Simulation summary

## CsF4TlZn [I4mm, #107]
PBEsol results
incompressibility: 31 GPa

## FeMoV2 [F-43m, #216]
r2SCAN results
remark: doubtful
lowest zone-centre optic mode frequency (negative when imaginary): 226.6 cm^-1

## half-Heusler LiZnAs [F-43m], -1% uniaxial strain along [110]
WC results
cell volume per atom: 17.0 Å³/atom

## Cs2LiMn2NaTe4 [C222, #21]
r2SCAN results
remark: not the ground state
net magnetization: 1.00 μ_B/atom

## diindium selenide [P-3m1, #164], -1% biaxial strain in the (11-20) plane
LDA results
cell volume per atom: 25.6 Å³/atom

## ε-Au3In, -3% uniaxial strain along [001]
optB88-vdW results
remark: doubtful
strain energy per atom: 3.495 meV/atom

## Br3Cu [C2/m, #12]
LDA results
remark: doubtful: the cells may differ in a second way, such as a distortion that only some of them made, so their differences needn't come from the stated change; without LO-TO splitting
highest optical phonon frequency at Γ: 230 cm^-1

## LuMgNO [Pmma, #51]
PBEsol results
cell volume per atom: 13.5 Å³/atom